DFT results

## ZrMo2O8 (C2/m)
r2SCAN+rVV10 results
lowest optical vibration at Γ: 81 cm⁻¹
highest vibration at Γ, with the longitudinal shift: 992 cm⁻¹
static permittivity across the layers: 13.14